Calculated properties

Task: estimate the TPSS result for AlCNi3 (Pm-3m).
Answer: density of states within about 0.2 eV of the Fermi level 0.414 states/eV per atom